{"compound": "Cr7MnW4Ge2Si2", "space_group": "Fmm2", "method": "HSE06", "remark": "doubtful: it includes the strain energy of another functional's geometry", "E_mix (ref. W2Mn4GeSi and W2Cr4GeSi, both P4/mmm) [meV atom⁻¹]": -50.41}